{"formula": "clean monoclinic ZrO2(001)", "case": "ordered monolayer of the amine C10H6F17N (R-NH2 → RNH2*, R = 1H,1H,2H,2H-perfluorodecyl), molecular coverage 2.48 nm⁻², 2 per periodic cell", "xc": "rev-vdW-DF2", "remark": "includes a rearrangement of the surface", "number of gauche bonds in the tails [per cell]": 0, "mean number of bonds to the surface [per molecule]": 1, "mean bond length from the molecule's N to the surface's Zr [Å]": 2.40}